1. NiPtRhFe (space group Pmmm): SevenNet-0 (machine-learned potential) lowest optical phonon at the zone centre (negative if imaginary) 106.5 cm⁻¹
2. hexagonal dilithium peroxide (space group P63/mmc): PBEsol lowest optical phonon at the zone centre (negative if imaginary) 134.4 cm⁻¹, mean electronic relative permittivity 3.209, long-wavelength refractive index (mean over directions) 1.792, birefringence (extraordinary less ordinary index) 0.335
3. BiSrRaSbO6 (space group F-43m): PBEsol lowest optical phonon at the zone centre (negative if imaginary) -153.6 cm⁻¹, mean electronic relative permittivity 5.332, long-wavelength refractive index (mean over directions) 2.309, birefringence (extraordinary less ordinary index) 0.000
4. GaLu2Si2 (space group Immm): PBEsol lowest optical phonon at the zone centre (negative if imaginary) 96.26 cm⁻¹
5. TiPdPb (space group F-43m): PET-OMat-S+D3(BJ) (machine-learned potential) lowest optical phonon at the zone centre (negative if imaginary) 172.2 cm⁻¹
6. Cr2V2C3 (space group C2/m): MACE-MPA-0 (machine-learned potential) lowest optical phonon at the zone centre (negative if imaginary) 210.0 cm⁻¹
7. V2Ti3N4 (space group C2/m): PBEsol lowest optical phonon at the zone centre (negative if imaginary) 191.2 cm⁻¹
8. Sr3Bi2O4Te2 (space group R-3m): HSE06+D3(BJ) lowest optical phonon at the zone centre (negative if imaginary) 20.29 cm⁻¹
9. Au6La2Si (space group P-3m1): PET-MAD-S 1.6 (machine-learned potential) lowest optical phonon at the zone centre (negative if imaginary) 47.50 cm⁻¹
10. Al4Pt3IrSr2 (space group P-4m2): HSE06 lowest optical phonon at the zone centre (negative if imaginary) 58.87 cm⁻¹
11. Li2CsAsI6 (space group R-3): MACE-MPA-0 (machine-learned potential) lowest optical phonon at the zone centre (negative if imaginary) 24.79 cm⁻¹
12. Ni4Mo (space group R-3m): MACE-MPA-0 (machine-learned potential) lowest optical phonon at the zone centre (negative if imaginary) 73.26 cm⁻¹
13. NbZn2Tl (space group P4/mmm): PBEsol lowest optical phonon at the zone centre (negative if imaginary) 102.9 cm⁻¹
14. La2Mo4O15 (space group P21/c), +1% biaxial strain in the (001) plane, other dimensions held: PBEsol lowest optical phonon at the zone centre (negative if imaginary) 35.08 cm⁻¹
15. C3F6 (space group P-1), at 2 GPa: HSE06+D3(BJ) lowest optical phonon at the zone centre (negative if imaginary) 45.66 cm⁻¹
16. C12H11Cl3CoN6 (space group P-1): rVV10 lowest optical phonon at the zone centre (negative if imaginary) 17.61 cm⁻¹
17. Al5Rh2Ta (space group I4/mmm): PET-OMat-S (machine-learned potential) lowest optical phonon at the zone centre (negative if imaginary) 105.6 cm⁻¹
18. Cu2Fe5Cr (space group I4/mmm): PBEsol (remark: doubtful) lowest optical phonon at the zone centre (negative if imaginary) 155.2 cm⁻¹
19. Al5Cu2Ag2Ir (space group Cm): PET-OMat-S (machine-learned potential) lowest optical phonon at the zone centre (negative if imaginary) 67.20 cm⁻¹
20. Na2HgSnSe4 (space group I-42m): SevenNet-l3i5 (machine-learned potential) lowest optical phonon at the zone centre (negative if imaginary) -28.51 cm⁻¹
21. Pt2PdFe2Mn (space group P4mm): PBEsol (remark: not the ground state) lowest optical phonon at the zone centre (negative if imaginary) 68.58 cm⁻¹
22. CuLaP (space group P63/mmc): PBEsol lowest optical phonon at the zone centre (negative if imaginary) 107.6 cm⁻¹
23. PbH4O2Br2 (space group C2/m): PBEsol lowest optical phonon at the zone centre (negative if imaginary) -25.66 cm⁻¹, mean electronic relative permittivity 3.113, long-wavelength refractive index (mean over directions) 1.764
24. Sn2Pb2HgS5 (space group Cm): PET-OMat-S (machine-learned potential) lowest optical phonon at the zone centre (negative if imaginary) -84.75 cm⁻¹